Formula; Symmetry; Case; Method; Remark; Result
Fe3 Ni2 Pd3 Pt2; Pm; -; PBEsol; -; "distance from iron to the closest atom in its first coordination shell 2.412 Å; longest Fe–X distance (X = first-shell neighbor) 2.959 Å"
Bi1 Ni1 Zr1; Cmcm; -; rev-vdW-DF2; -; ΔEf -0.41 eV atom⁻¹
CaS2C2O6Br6; R-3; -; rev-vdW-DF2; -; calculated direct band gap 3.155 eV
B2 AgSc; Pm-3m; -1% biaxial strain in the (001) plane; PBEsol; -; "DOS within ~0.2 eV of EF 0.861 states/eV per atom; mean Fermi velocity ⟨vF⟩ 4.317 10⁵ m/s; E_strain 0.432 meV atom⁻¹; half-trace of the in-plane stress tensor (compression negative) -0.575 GPa"
CaCu3PdZn2; Fmm2; -1.6% biaxial strain in the (001) plane; r2SCAN; -; "longest Pd–X distance (X = first-shell neighbor) 3.032 Å; perpendicular strain ε⊥ along the (001) normal 1.500 %"
As2 Na5 Rb1; Immm; -1% (010) biaxial strain; r2SCAN; -; mean atomic volume 31.3 Å³ per atom
As2 Ca3 Cu3 Sb1; P-62m; -; PBEsol; -; "isotropic shear modulus μ (Hill approximation) 46.22 GPa; E_VRH 114.3 GPa; single-crystal elastic constant C11 117.0 GPa; single-crystal elastic constant C12 35.10 GPa; single-crystal elastic constant C13 52.38 GPa; single-crystal elastic constant C33 147.1 GPa"
gallium vanadate; Pnc2; -; PET-OMAD-S (machine-learned potential); without LO-TO splitting; top zone-centre optical mode 849 cm-1
As4 Bi4 Ga1 In7; Pm; [010] axis strained uniaxially by +1%; N12; -; calculated Eg 0.00 eV
Ag1 Ba1 H1 O1; P4/nmm; -; SCAN; -; DOS within ~0.2 eV of EF 0.094 states/eV per atom
Hf1 S2 Se4 Zr2; P3m1; -; rev-vdW-DF2; -; median photon energy hν for optical transitions 2.461 eV
Ge1 Nb1 Ni1; Pnma; -1% (001) biaxial strain; PET-MAD-S 1.6 (machine-learned potential); -; "E_strain 2.591 meV atom⁻¹; half-trace of the in-plane stress tensor (compression negative) -2.987 GPa"